First-principles data

CH$_{3}$CH$_{2}$CH$_{2}$CH$_{3}$/Rh(100) / detailed balance with unit sticking on r²SCAN+rVV10//rev-vdW-DF2 (remark: the same calculation in rev-vdW-DF2 missed its lab check on binding energies) / log10 of the desorption rate constant in s⁻¹ (200 °C) 7.8 / log10 of the desorption rate constant in s⁻¹ (300 °C) 9.1 / log10 of the desorption rate constant in s⁻¹ (400 °C) 10.0
interstitial O in amorphous In-Ga-Zn-O with an In:Ga:Zn atomic ratio of 2:3:1, site-averaged / HSE06 (relaxed in HSE06) + transition-state theory with r²SCAN prefactors (remark: a learned potential made the glass; not checked against measurements; it may sooner change its charge at most sites; a lower hop is often missed) / log10 of the lowest-barrier hop's rate per second (charge 0, the O-O bond passes to another pair of O, at 100 °C) -6.4 / log10 of the lowest-barrier hop's rate per second (charge 0, the O-O bond passes to another pair of O, at 250 °C) -0.9 / log10 of the lowest-barrier hop's rate per second (charge 0, the O-O bond passes to another pair of O, at 400 °C) 2.2
magnesium oxide (MgO), tin interstitial migration, path: the lowest for long-range travel, charge +2 / PBEsol (remark: not checked against measurements) / lowest principal value of the saddle's elastic dipole less the ground state's orientation average (positive if it expands the crystal) -5.6 eV / middle principal value of the saddle's elastic dipole less the ground state's orientation average (positive if it expands the crystal) 5.0 eV / highest principal value of the saddle's elastic dipole less the ground state's orientation average (positive if it expands the crystal) 15.6 eV
GaAs(110) clean surface, reaction MeOH → OMe* + H* (dissociative adsorption), 1.35 nm² simulation cell / r²SCAN+rVV10 / length of the new H-As bond in the product 1.54 Å / length of the new O-Ga bond in the product 1.79 Å
2×1-reconstructed 3C-SiC(001) surface, otherwise fully H-terminated, reaction SiH3* + H* → SiH2* + H2(g) (elimination from an adsorbed fragment; the group's H leaves with the other site's H) at the two atoms of one dimer (Si-SiH3 and Si-H), 1.52 nm² simulation cell / RPBE//r²SCAN+rVV10 (remark: not checked against measurements; the path's product lies well above the lowest) / reverse barrier (from the adsorbed products) 0.20 eV
tetragonal intermetallic Ru$_{2}$Al$_{3}$ (space group I4/mmm, tetragonal), germanium on the ruthenium site / RPBE on r²SCAN geometries (remark: not checked against measurements) / solution energy (against bulk Ge and bulk Ru) 2.29 eV
cubic trinickel silicide (Ni$_{3}$Si) (space group Pm$\bar{3}$m, cubic), chlorine interstitial migration / RPBE + harmonic transition-state theory on rescaled r²SCAN geometries and vibrations (remark: not checked against measurements; the small cell strains the interstitial, raising its energy; the small cell strains the saddle, raising its energy; most of the impurity would be trapped at vacancies, so a measured diffusivity would be lower; reaching this path from the most stable site may cost more) / log10 of the diffusivity in m²/s (100 °C) -8.9 / log10 of the diffusivity in m²/s (400 °C) -8.3 / log10 of the diffusivity in m²/s (800 °C) -8.0 / activation energy of diffusion (Arrhenius slope at 400 °C) 0.10 eV / log10 of the diffusion prefactor D0 in m²/s (400 °C) -7.5
one nickel atom incorporated on the silicon sublattice of Ti$_{5}$Si$_{3}$ at 2.6 Å below the Si/Ti-terminated (0001) face / RPBE on rescaled rev-vdW-DF2 geometries (remark: the same calculation in rev-vdW-DF2 missed its lab check on pure metals) / substitution energy (Ni taken from ferromagnetic solid Ni, Si returned to solid Si) 1.26 eV / segregation energy (from the like site 5.1 Å deep, negative if this site is favored) -0.29 eV
(0001) surface of β-Si$_{3}$N$_{4}$ terminated by Cl (6.0 nm⁻²) and NH (6.0 nm⁻²), etch step (*N)2(*NH)SiCl + HF(g) + H2O(g) → (*N)2(*NH)SiF + HCl(g) + H2O(g) (HF replacing Cl, with H2O as the proton's relay), lateral cell size: 1.50 nm² / r²SCAN+rVV10 (remark: one edge is a state of the slab's back) / lowest unoccupied level of the slab (after the step, with any gaseous product gone, relative to vacuum) -1.82 eV
amorphous indium-zinc oxide (2:1 In:Zn), In atom (neighbours O at 2.05, 2.12, 2.14, 2.27 and 2.45 Å; H at 1.87 Å; nearest metal Zn at 3.25 Å; 1.87 Å from the defect) at an O vacancy holding two H (charge +2; as one H on metal and a hydroxyl; the missing O was bonded to 4 In; nearest metals In at 1.9 Å, In at 2.0 Å, In at 2.4 Å, In at 2.6 Å and In at 3.3 Å) / r²SCAN (remark: not checked against measurements; a learned potential made the glass; includes a lasting rearrangement of the glass; without the cell's charged background, about 0.2 eV higher per unit of positive charge; with the core hole its sign may differ) / initial-state In 1s binding-energy shift (relative to its element's mean in the defect-free film) -0.18 eV / initial-state In 1s binding-energy shift (relative to the same atom without the defect) 0.48 eV
InP (space group F-43m), Cu on In's site at the P core of the 90° Shockley partial, Burgers vector 1/6⟨112⟩, line along ⟨110⟩, glide plane (111), core structure: glide set, with the double-period reconstruction, one defect per 16.7 Å of line / HSE06 on r²SCAN geometries (remark: the same calculation in r2SCAN missed its lab check in Si; includes the potential of a charged line, which depends on the cell) / binding energy to the dislocation (positive if they attract, charge -2) 0.98 eV / binding energy to the dislocation (positive if they attract, charge -1) 0.78 eV
In$_{2}$O$_{3}$ in the amorphous state, O atom (bonded to 4 In; to 3 In without the defect; 3.33 Å from the defect) at an O vacancy (charge +2; the missing O was bonded to 3 In; nearest metals In at 2.2 Å, In at 2.3 Å, In at 2.4 Å, In at 3.1 Å and In at 3.2 Å) / HSE06 on r²SCAN geometries (remark: such values missed their lab check; a learned potential made the glass) / quadrupole coupling C_Q of ¹⁷O 2.54 MHz
reaction Ir(EtCp)(cod)* → Ir(EtCp)* + cod* on Ir(211) precovered with 7.7 NH per nm², 1.82 nm² cell, cod: 1,5-cyclooctadiene / harmonic transition-state theory on optB88-vdW//rev-vdW-DF2 (remark: the same calculation in rev-vdW-DF2 missed its lab check on clean surfaces' barriers; an adsorbed state may be short-lived; the path may rise further; only an estimate, as no saddle converged; may be too fast, as any rise to the separated fragments isn't counted) / log10 of the forward rate constant in s⁻¹ (200 °C) -10.4 / log10 of the forward rate constant in s⁻¹ (300 °C) -6.3 / log10 of the forward rate constant in s⁻¹ (400 °C) -3.4
amorphous Ga-Zn oxide (Ga:Zn = 1:5), hydroxyl's H at interstitial H (charge +1) / LAK on r²SCAN geometries (remark: such values missed their lab check, which had only other elements; a learned potential made the glass; some sites include a lasting rearrangement of the glass) / size of the quadrupole coupling C_Q of ²H (mean over 28 sites) 0.240 MHz / size of the quadrupole coupling C_Q of ²H (lowest of 28 sites) 0.162 MHz / size of the quadrupole coupling C_Q of ²H (highest of 28 sites) 0.299 MHz / scatter (1σ) of the size of the quadrupole coupling C_Q of ²H (over 28 sites) 0.047 MHz / size of the quadrupole coupling C_Q of ²H (mean over the 5 sites where its O is bonded to 1 Ga and 2 Zn) 0.237 MHz / size of the quadrupole coupling C_Q of ²H (mean over the 19 sites where its O is bonded to 3 Zn) 0.244 MHz
α-molybdenum monoboride, (101) single crystal, in-plane transport perpendicular to [010], fully diffuse surface scattering (p = 0) / r²SCAN + a Boltzmann size-effect model (remark: not checked against measurements; its bulk resistivity comes from a calculation that missed its lab check) / square-wire resistivity at 295 K (5 nm wide) 45.7 μΩ cm / square-wire resistivity at 295 K (10 nm wide) 30.5 μΩ cm / square-wire resistivity at 295 K (20 nm wide) 23.0 μΩ cm
non-crystalline In–Ga–Zn oxide with [In]:[Ga]:[Zn] = 2:1:1, O atom (neighbours Ga at 1.86 Å (which has 5 O), Ga at 1.88 Å (5 O), Zn at 2.10 Å (4 O), In at 2.14 Å (6 O)), pristine structure from quench run 8 / r²SCAN ΔSCF (remark: not checked against measurements; a learned potential made the glass) / core-level O 1s binding-energy shift (relative to its element's mean in the defect-free film) 0.89 eV
SiH$_{2}$Cl$_{2}$* → SiH$_{2}$Cl* + Cl* elementary reaction on Si-terminated PtSi ((011) facet, axes b < a < c) with an F precoverage of 5.1 per nm², periodic surface cell of 1.58 square nanometres / RPBE//rev-vdW-DF2 (remark: it binds differently on the clean surface) / energy of the transition state less that on the clean surface, both relative to the gas 1.85 eV
aqueous cleavage of the Si-O bond of Si-OH at a bridgehead of the cage Si(OSiH2O)3SiH (a cluster model of SiO2) by water (helped by H3PO4), 3 extra explicit H2O, [etchant] = 1 M, associative pathway / ωB97M-V/SMD//B3LYP-D4 (remark: this method missed its lab check; the change with temperature is unreliable) / Gibbs energy barrier at 80 °C (largest rise from the reactants or any minimum reached first) 92.3 kJ/mol / log10 of the Eyring rate per bond in s⁻¹ (80 °C, 1 mol/L of etchant) -0.8 / Gibbs energy barrier at 160 °C (largest rise from the reactants or any minimum reached first) 111.1 kJ/mol / log10 of the Eyring rate per bond in s⁻¹ (160 °C, 1 mol/L of etchant) -0.4
hexagonal lanthanum oxide, silicon–yttrium defect pair (Si$_\text{La}$–Y$_\text{La}$), energetically preferred configuration in each charge state / HSE06 (remark: not checked against measurements) / relaxation volume (charge +1, Fermi level at the valence band top) -6.3 Å³ / relaxation volume (charge +1, Fermi level at the conduction band bottom) -5.5 Å³ / slope of the formation energy with tensile biaxial strain in the (001) plane (charge +1, Fermi level at the valence band top) 362 meV/% / slope of the formation energy with tensile strain under uniaxial stress along [100] (charge +1, Fermi level at the valence band top) 61 meV/%
a-Al$_{2}$O$_{3}$ functionalized with OH at 7.2 groups/nm², C atom (in C16H41HfN4; bonded to 2 H, N and C; C-N 1.47 Å, C-C 1.53 Å) of reacted Hf(NEt2)4 (turned into C16H41HfN4 (with H from the slab, on O)), adsorbate coverage of 0.45 per nm² / r²SCAN ΔSCF on r²SCAN+rVV10 geometries (remark: its lab check passed, but had no case like this; one small patch, and a learned potential made the glass; the surface is metastable, as it has a lower form; other products may be lower) / core-level C 1s binding energy (from the vacuum level of the adsorbate-free surface, calibrated to one measured line) 290.08 eV
N on O's site near the interface of amorphous Al2O3 on amorphous InGaZnO4, 2.7 Å into the amorphous InGaZnO4 from interface 2, at a site bonded to 1 Ga + 2 In + 1 Zn / HISS (remark: one site in one model; a metastable level in HSE06; a nearby site is lower; a lower state of another sort isn't counted; includes a wider rearrangement of the stack; an unsure charge correction; the same calculation in HSE06 missed its lab check) / transition level above valence band of amorphous InGaZnO4 (+3/+2) 1.80 eV
β-gallium oxide, lithium–sulfur defect pair (Li$_\text{Ga}$–S$_\text{O}$), energetically preferred configuration in each charge state / DD-r²SCAN (remark: not checked against measurements) / lowest principal value of the elastic dipole (positive if it expands the crystal) (charge -2, Fermi level at the valence band top) 10.1 eV / middle principal value of the elastic dipole (positive if it expands the crystal) (charge -2, Fermi level at the valence band top) 14.2 eV / highest principal value of the elastic dipole (positive if it expands the crystal) (charge -2, Fermi level at the valence band top) 16.4 eV
Ge(111):Cl (1 ML Cl on the top Ge atoms) after adsorption of 7.2 O per nm², reaction 1/2 O2(g) → O(surface), in-plane supercell area: 1.25 nm2 / HSE06//r²SCAN+rVV10 (remark: r2SCAN+rVV10 missed its lab check on metals; a rebuilt layer, which a real surface needn't reach) / mean reaction energy (from zero up to this coverage) -2.03 eV / mean reaction energy (from 2.4 per nm² up to this coverage) -2.20 eV
amorphous In-Ga oxide (In:Ga = 1:5), O atom (neighbours Ga at 1.78 Å (which has 4 O), Ga at 1.79 Å (4 O); 3.26 Å from the defect) at an O vacancy (charge 0; the missing O was bonded to 1 In and 2 Ga; nearest metals Ga at 1.4 Å, In at 2.0 Å, Ga at 2.7 Å, Ga at 2.9 Å and Ga at 3.3 Å) / r²SCAN (remark: such values missed their lab check; a learned potential made the glass) / quadrupole coupling C_Q of ¹⁷O 5.28 MHz / field-gradient asymmetry η 0.68
monoclinic hafnium oxide, calcium–tin defect pair (Ca$_\text{Hf}$–Sn$_\text{Hf}$), charge -1, spin 1/2, about C1 symmetry, nucleus: Hf with 7 O at 2.03 to 2.28 Å, 3.84 Å from the atom with the most spin / r²SCAN on HSE06 geometries (remark: this charge is never the stable one; the isotropic part lacks core polarization) / isotropic ¹⁷⁷Hf hyperfine coupling a -5.70 MHz / axial ¹⁷⁷Hf hyperfine coupling b (A∥ = a + 2b) 1.78 MHz
reaction Ir(CH3C(O)CHC(CH2)O)(acac)* → Ir(acac)* + CH3C(O)CHC(CH2)O* on Al/Ir-terminated IrAl(110), acac: acetylacetonate / r²SCAN+rVV10//rev-vdW-DF2 (remark: the same calculation in rev-vdW-DF2 missed its lab check) / activation barrier from the adsorbed reactant 0.77 eV
F-terminated m-HfO$_{2}$($\bar{1}$11) (18.3 F nm⁻²), reaction Hf* + 4 F* + 4 C2H6(g) → Hf vacancy + Hf(C2H5)4(g) + 4 HF(g) at a top Hf atom (originally bonded to 6 F; already out on the surface, 6.3 Å from its lattice site), 1.31 nm² cell of a rebuilt version of the surface / r²SCAN+rVV10 (remark: this method missed its lab check on which materials etch; the surface has many rebuilt forms, and lower ones may exist; the surface is metastable, as it has a lower form) / overall reaction energy per atom removed 12.75 eV
splitting of surface-bound MoO$_{2}$Br$_{2}$ into adsorbed MoO$_{2}$Br and one bromine adatom on the silicon-terminated (110) face of Mo$_{3}$Si precovered with 17.7 molybdenum atoms per square nanometer, periodic surface cell of 1.35 square nanometres / optB88-vdW//rev-vdW-DF2 (remark: the same calculation in rev-vdW-DF2 missed its lab check on clean surfaces' barriers) / energy of the transition state relative to the gas-phase reactant -7.44 eV
Cl segregant at the N-terminated Ir(111)/WC-type TaN(0001) coincidence interface, Γ = 1/1.02 atoms/nm², 16:13 interface supercell, twisted by 13.9°, TaN lattice strained 2.7% and 2.7% / PBEsol (remark: the same calculation in r2SCAN missed its lab check; an idealized interface, with no sites tried inside the TaN; the fracture surfaces are metastable) / Rice-Wang change in the work of separation per solute atom (negative if embrittling) (solute on the TaN fracture surface) -4.04 eV
cubic tungsten (W) (space group Im$\bar{3}$m, cubic), indium impurity atom on the (110) facet, In terrace adatom, non-reconstructed (5 4 $\bar{1}$) slab, steps ∥ [1$\bar{1}$1], 11.6 Å terraces, 8.2 Å of step per adatom / PBEsol / height above the unrelaxed terrace 2.21 Å / shortest In-W distance 2.80 Å
luzonite-type Ga$_{0.75}$Al$_{0.25}$As, ruthenium interstitial, atomically ordered alloy / HSE06 (remark: a lower state may be missing; this method missed its lab check on levels) / zero phonon line (electron capture at charge +1) 0.97 eV / relaxation energy (electron capture at charge +1) 0.18 eV / mean phonon energy (electron capture at charge +1) 24 meV / lower bound on the Huang Rhys factor (electron capture at charge +1) 7.7 / classical barrier to nonradiative capture (electron capture at charge +1) 0.86 eV / emission peak if radiative (electron capture at charge +1) 0.79 eV
CH3CH2CH2C adsorbed on Al/Cu-terminated θ-CuAl2(101) / rev-vdW-DF2 (remark: this method missed its lab check) / formation energy (against CH4(g) and H2(g)) 3.51 eV